MoF6* + H* → MoF5* + HF* on Mo(321) predosed to 10.8 H per nm², surface cell area 1.11 nm² / r²SCAN+rVV10//rev-vdW-DF2 (remark: the same calculation in rev-vdW-DF2 missed its lab check on clean surfaces' barriers; an adsorbed state may be short-lived; a ligand has nearly left the adsorbed molecule; the barrier may be too low, as DFT didn't follow the whole path; only an estimate, as no saddle converged) / activation energy relative to the separately adsorbed reactants: 1.66 eV
*CHCHCHCHCH + *O → *CHCHCHCHC + *OH on Ir(111) / RPBE//rev-vdW-DF2 / activation energy relative to the separately adsorbed reactants: 1.40 eV
the reaction cyclo[C(CHCH2)CHCHCHCH]* + O* → cyclo[C(CHCH)CHCHCHCH]* + OH* on Rh(211) / RPBE//rev-vdW-DF2 / activation energy relative to the separately adsorbed reactants: 1.48 eV
reaction Ru(EtCp)2* + O* → Ru(cyclo[C(CHCH3)CHCHCHCH])(EtCp)* + OH* on Ru(0001) precovered with 7.5 O per nm², surface cell area 1.59 nm² / rev-vdW-DF2 (remark: this method missed its lab check on clean surfaces' barriers) / activation energy relative to the separately adsorbed reactants: 1.55 eV